With r²SCAN, we obtain for interstitial O at an asymmetric Σ75 (3 -4 0)/(2 -11 10) GB in fcc Ir, 52.2° (ML-potential energy ranking 68 of 132 (1 = lowest energy), solute loading 0.9 atoms per nm²) (remark: not checked against measurements) a solute segregation energy with respect to the most stable solute site in bulk Ir (negative for attraction) of -0.59 eV.